{"formula": "K3ClF2", "sg": "Immm", "xc": "r²SCAN+rVV10 shifted to the HSE06 gap", "static refractive index n(0)": 1.46, "high-frequency relative permittivity": 2.13, "refractive index n (λ = 589 nm)": 1.47, "long-wavelength Δn": 0.005, "birefringence Δn at 589 nm": 0.006, "Abbe number V_d": 64}
{"formula": "La2Y2Co", "sg": "C2/m", "xc": "r²SCAN", "magnetic moment per atom [Bohr magnetons per atom]": 0.07}
{"formula": "Cr3PdN", "sg": "P-4m2", "xc": "r²SCAN", "Fermi-level DOS projected onto Cr 3d orbitals (per eV per Cr atom)": 0.65, "Fermi-level DOS projected onto Pd 4d orbitals (per eV per Pd atom)": 0.25, "Fermi-level DOS projected onto N 2p orbitals (per eV per N atom)": 0.22}
{"formula": "Tm3Co11B4", "sg": "P6/mmm", "xc": "r²SCAN", "mean Tm Bader volume [Å3]": 13.7, "mean Co Bader volume [Å3]": 12.1, "mean B Bader volume [Å3]": 8.2}
{"formula": "Tl3BS4", "sg": "C2", "xc": "r²SCAN+rVV10", "distance between the nearest boron and sulfur atoms [Å]": 1.90, "distance between the nearest thallium and sulfur atoms [Å]": 2.89}
{"formula": "GdTmAg2Te4", "sg": "Cmm2", "xc": "r²SCAN+rVV10", "V/N [Å3/atom]": 29.1}
{"formula": "Ca4ErO(BO3)3", "sg": "Cm", "xc": "r²SCAN shifted to the HSE06 gap", "remark": "4f levels left out", "threshold energy for direct absorption of 1 per micrometer [eV]": 6.93, "calculated absorption onset relative to the band gap [eV]": 0.67, "threshold energy for direct absorption of 10 per micrometer [eV]": 7.65, "α_dir(589 nm) [per μm]": 0.00, "photovoltaic efficiency limit of a 0.5 μm film from direct optical transitions [%]": 0.0}
{"formula": "Cs3As2F9", "sg": "P-3m1", "xc": "r²SCAN shifted to the HSE06 gap", "index of refraction at 589 nm for light polarized perpendicular to the c-axis": 1.62, "refractive index along the c axis at 589 nm": 1.57}
{"formula": "GdNiAl2", "sg": "Cmcm", "xc": "r²SCAN", "elastic stiffness constant C11 [GPa]": 175, "elastic stiffness constant C12 [GPa]": 69.9, "elastic stiffness constant C13 [GPa]": 77.3, "elastic stiffness constant C22 [GPa]": 112, "elastic stiffness constant C23 [GPa]": 53.7, "elastic stiffness constant C33 [GPa]": 163}
{"formula": "SrNi2TeO6", "sg": "R3", "xc": "r²SCAN+U", "modulus of rigidity (G) [GPa]": 60.3, "Young's modulus [GPa]": 158, "Poisson coefficient": 0.31, "D_calc [g/cm^3]": 5.94, "bulk modulus (K) [GPa]": 137, "universal anisotropy index A^U": 0.31}
{"formula": "Cu(IO3)2", "sg": "P21", "xc": "r²SCAN shifted to the HSE06 gap", "static refractive index n(0)": 1.99, "high-frequency relative permittivity": 3.97, "refractive index n (λ = 589 nm)": 2.04, "long-wavelength Δn": 0.208, "birefringence Δn at 589 nm": 0.229, "Abbe number V_d": 27, "measured": "refractive index = 1.88 (α, single crystal, at 589 nm, least principal value)"}
{"formula": "CsKEu2Sb2", "sg": "P4mm", "xc": "r²SCAN+rVV10", "conduction-band effective mass [m0]": 0.76}
{"formula": "CaInAs", "sg": "P4/nmm", "xc": "r²SCAN+rVV10", "L* value": 67, "color coordinate a*": -1, "CIE 1976 b* coordinate": 4, "chroma (C*_ab)": 4}
{"formula": "K2Bi2SeS3", "sg": "P1", "xc": "r²SCAN+rVV10", "electron DOS effective mass [m0]": 0.75, "effective density of states in the conduction band at room temperature [per cm³]": 1.6e+19, "energy separation to the next conduction band [eV]": 0.07, "valence-band hole effective mass [m0]": 1.5, "m_h* (DOS) [m0]": 1.9, "N_V (300 K) [per cm³]": 6.4e+19}
{"formula": "Rb3U2NpS6", "sg": "C2/m", "xc": "r²SCAN+rVV10", "transport spin polarization [%]": 100}
{"formula": "Ba5Sn2Bi5", "sg": "C2/m", "xc": "r²SCAN+rVV10", "ħω_p [eV]": 1.59, "root-mean-square Fermi velocity [×10⁵ m/s]": 3.42, "λ × ρ_0 [×10⁻¹⁶ Ω m²]": 72.1, "ω_p,min [eV]": 0.84, "largest intraband plasma frequency [eV]": 2.02, "product of bulk resistivity and mean free path (ρ_0λ) along the optimal axis [×10⁻¹⁶ Ω m²]": 45.5}